Computed values

1. pair of neutral H and Sc atoms in vacuum, b = 0 trajectory on the lowest electronic state found, as a function of relative translational energy: scalar-relativistic LDA (remark: not checked against measurements) distance of closest approach (at 1 eV) 1.141 Å, distance of closest approach (at 3 eV) 1.049 Å, distance of closest approach (at 10 eV) 0.862 Å, distance of closest approach (at 30 eV) 0.649 Å, distance of closest approach (at 100 eV) 0.4395 Å, distance of closest approach (at 300 eV) 0.2753 Å
2. H-containing amorphous SiOCN (11 at.% H, simulated as Si40O40N18C10H14), reaction Si-O + NH3 → Si-NH2 + H-O of one molecule with one Si-O bond, at a typical Si–O–Si linkage of 114°, breaking bond 1.64 Å, target Si bonded to 4 O, leaving O to 2 Si: rev-vdW-DF2 on r²SCAN+rVV10 geometries (remark: barely checked against measurements; the glass is a bond-switching model; probably about 0.2 eV too low, to judge by coupled cluster on molecules; the search may have missed a lower form) transition-state energy (relative to the free gas and the empty glass) 1.80 eV, activation barrier (from the molecule's lowest state beside the bond) 2.08 eV
3. amorphous HfF4, reaction Hf(CH3)3* + F* → Hf vacancy + HfF(CH3)3(g) at a top Hf atom (originally bonded to 6 F), 1.39 nm² cell: HSE06-D3(BJ)//r²SCAN+rVV10 (remark: not checked against measurements; one site of one small amorphous model) desorption energy of the etch product 2.32 eV
4. the reaction CCHCHCHC* + O* → CCHCHCC* + OH* on Rh(211): r²SCAN+rVV10//rev-vdW-DF2 (remark: the same calculation in rev-vdW-DF2 missed its lab check; the slab's lower magnetic state isn't used) activation barrier from the separately adsorbed reactants 1.56 eV
5. reaction Co(CO)(g) → Co(g) + CO(g): B2GP-PLYP-D3(BJ)//ωB97X-D3(BJ) (remark: not checked against measurements) bond dissociation energy at 0 K 1.00 eV
6. C6H6 adsorbed on Si-terminated C54-TiSi2(111): optB88-vdW//rev-vdW-DF2 (remark: the same calculation in rev-vdW-DF2 missed its lab check) adsorption energy (negative if bound) -0.57 eV, formation energy (against CH4(g) and H2(g)) 5.71 eV
7. Ti at the Σ7(321)[-111] symmetric tilt GB in fcc Cu, number of solute atoms per unit GB area = 1.05 nm⁻²: r2SCAN meta-GGA (remark: this method missed its lab check) segregation energy from its most stable site in bulk Cu (negative if bound) (most stable site) -0.58 eV
8. non-crystalline Al2O3 with 7.2 surface OH groups per square nanometer, reaction O-H* + MoCl5 → O-MoCl4* + HCl at a full inhibitor layer of aniline (bound by aniline + OH* → C6H6N* + H2O; 4.5 per nm²), less one molecule per cell,, surface cell area 1.11 nm²: r²SCAN+rVV10 (remark: not checked against measurements; a surface atom is drawn up, over an unknown barrier; one patch of a glass that a learned potential made; the slab has a lower form) reaction energy (from the separated reactants to the adsorbed products) 0.75 eV, reaction energy (from the separated reactants to the separated products) 0.59 eV
9. Ir(CH2CHCH2)3 on CH3C-precovered Ir(111) (3.7 CH3C/nm²), supercell area of 1.61 nm²: rev-vdW-DF2 shortest bond from adsorbate C to surface Ir 2.15 Å, longest Ir-C bond length within the adsorbate 2.18 Å, longest C-C bond length within the adsorbate 1.48 Å
10. h-BN on monolayer WSe2, mean line of the regular N atoms inside the h-BN in a stack: PBEsol ΔSCF on HSE06+D3(BJ) geometries (remark: one small model of the interface) core-level N 1s binding energy (from the valence band maximum of monolayer WSe2, calibrated to one measured line) 397.77 eV
11. an O vacancy near the interface of amorphous Al2O3 on amorphous SiO2, 1.2 Å into the amorphous Al2O3 from interface 1, total charge +2, reaction: H in the O vacancy + H on a nearby anion → the vacancy + H2: HISS (remark: one path at one site in one model; more than one step, with one saddle converged; the reactants have a lower arrangement; not checked against measurements) forward barrier 0.59 eV
12. unsupported 6-cation-layer HfO2 (001) slab cleaved from the monoclinic P21/c phase, adsorbate density 2 HF/26 Å² on each face: r²SCAN+rVV10 (remark: not checked against measurements; sensitive to the arrangement of H) effective coordination number in cation layer 1 (counted from the face with the higher vacuum level) 6.8, effective coordination number in cation layer 2 (counted from the face with the higher vacuum level) 6.8, effective coordination number in cation layer 3 (counted from the face with the higher vacuum level) 6.8, effective coordination number in cation layer 4 (counted from the face with the higher vacuum level) 6.8, effective coordination number in cation layer 5 (counted from the face with the higher vacuum level) 6.8, effective coordination number in cation layer 6 (counted from the face with the higher vacuum level) 6.8
13. stepped Si(001)-2x1:H surface, SB steps, no rebonding at the edge, reaction Cl(g) + H* → HCl(g) (abstraction by a radical) at a surface Si atom at a step's edge, 4.73 nm² supercell: HSE06-D3(BJ)//r²SCAN+rVV10 with a ωB97M-V cluster correction (remark: r2SCAN+rVV10 missed its lab check on barriers; a barrierless path may exist; an electron probably moves on adsorption; other bonds change too; the surface has already gained unpaired spins) activation barrier (from the adsorbed state) 1.27 eV
14. bare (110) face of molybdenum, reaction [C4H9O3P]H* + HfCl4 → [C4H9O3P]HfCl3* + HCl at a full inhibitor layer of butylphosphonic acid (bound by BuPO3H2 → PC4H10O3* + ½ H2; 5.9 per nm²), less one molecule per cell,, surface cell area 1.54 nm²: optB88-vdW//r²SCAN+rVV10 (remark: not checked against measurements; the reference layer relaxed to a lower form) reaction energy (from the separated reactants to the separated products) 1.61 eV
15. amorphous GaZnO_x (Ga/Zn = 1/5), Zn atom (bonded to 4 O at 1.92 to 1.99 Å), pristine structure from quench run 1: r²SCAN with semicore states (remark: such values missed their lab check; a learned potential made the glass) quadrupole coupling C_Q of ⁶⁷Zn 15.7 MHz
16. non-crystalline InGaZnO4 with 6.9 surface OH groups per square nanometer, reaction O-H* + HfCl4 → O-HfCl3* + HCl at a full inhibitor layer of aniline (bound by aniline + OH* → C6H6N* + H2O; 4.3 per nm²), less one molecule per cell,, cell footprint 1.16 nm², gas pressure set to 10 Pa: transition-state theory on HSE06-D3(BJ)//r²SCAN+rVV10 (remark: not checked against measurements; from a constrained structure, not a true saddle; one patch of a glass that a learned potential made; the slab has a lower form; with estimated vibrations) Arrhenius activation energy of the reaction from the adsorbed state (250 °C) 1.08 eV, log10 of the rate constant of the reaction from the adsorbed state in s⁻¹ (250 °C) 2.7, log10 of the reaction probability per collision (250 °C) -3.0
17. amorphous GaZnO_x (Ga/Zn = 2/1), Ga atom (bonded to 4 O at 1.79 to 1.95 Å), pristine structure from quench run 1: HSE06 on r²SCAN geometries (remark: such values missed their lab check; a learned potential made the glass) quadrupole coupling C_Q of ⁷¹Ga 16.2 MHz
18. amorphous InZnO_x (In/Zn = 5/1), O atom (bonded to 3 In; 2.90 Å from the defect) at an O vacancy (charge +2; the missing O was bonded to 4 In; nearest metals In at 2.3 Å, In at 2.5 Å, In at 2.6 Å, In at 2.7 Å and Zn at 3.2 Å): LAK on r²SCAN geometries (remark: such values missed their lab check; a learned potential made the glass) quadrupole coupling C_Q of ¹⁷O 6.08 MHz
19. La2O3(0001) (hexagonal, hydroxylated, 10.0 OH/nm²), Cl atom (in ClMoO2; bonded to Mo) of the adsorbed product of the step O-H* + MoO2Cl2 → O-MoO2Cl* + HCl, adsorbate coverage of 0.83 per nm²: r²SCAN ΔSCF on r²SCAN+rVV10 geometries (remark: not checked against measurements; one of several forms of this termination; the surface is metastable, as it has a lower form; the product may have lower forms; a little less sure, as it converged slowly) core-level Cl 2p3/2 binding-energy shift (relative to Cl bonded to Mo in gaseous MoO2Cl2) -4.20 eV, final-state (screening) part of the Cl 2p3/2 shift (relative to Cl bonded to Mo in gaseous MoO2Cl2) -1.15 eV
20. cubic intermetallic Al2La (space group Fd-3m), La_{i} defect, with one Al atom displaced off-site: RPBE + defect scattering theory (remark: not checked against measurements; less reliable, as a host atom has left its site) residual resistivity in the dilute limit 76.3 μΩ cm per at.%
21. ζ-niobium pentoxide, As_{Nb} defect: r2SCAN meta-GGA distance from the As atom to its nearest neighbour, O (charge +4) 1.71 Å, displacement of the As atom from the lattice site (charge +4) 0.39 Å, distance from the As atom to its nearest neighbour, O (charge 0) 1.77 Å, displacement of the As atom from the lattice site (charge 0) 0.18 Å, distance from the As atom to its nearest neighbour, O (charge -2) 1.76 Å, displacement of the As atom from the lattice site (charge -2) 0.21 Å
22. the aqueous half-reaction [NiF3(H2O)3] + e⁻ ⇌ [NiF3(H2O)3]⁻: ωB97M-V/SMD//B3LYP-D4 with no outer waters and a literature proton hydration energy (remark: this method missed its lab check; the method's mean absolute error on like measurements is 0.49 V) standard reduction potential vs SHE 2.03 V
23. t-phase (P42/nmc) HfO2 with Al and Ti dopants on 6.25% and 3.12% of the cation sites and compensating vacancies on 1.56% of the O sublattice, relaxed lattice parameters and positions (zero stress), one Hf29Al2TiO63 SQS, no configurational averaging: DFT (PBEsol) (remark: not checked against measurements; the tetragonal cell is distorted, and is tetragonal only on average) shortest edge of the pseudocubic cell 5.034 Å, middle edge of the pseudocubic cell 5.045 Å, longest edge of the pseudocubic cell 5.163 Å
24. transition state of the gas-phase abstraction Ir(acac)(cod) + OH → Ir(cyclo[CH2CH2CHCHCH2CHCHCH])(acac) + H2O, doublet path; acac: acetylacetonate, cod: 1,5-cyclooctadiene: ωB97X-D3(BJ) C-H distance (breaking bond) 1.18 Å, C-H Mayer bond order (breaking bond) 0.74, O-H distance (forming bond) 1.42 Å, O-H Mayer bond order (forming bond) 0.29